Computed values

[r2SCAN+rVV10] Ta2O3F4 (P21/m): net magnetic moment = 0.00 μB per atom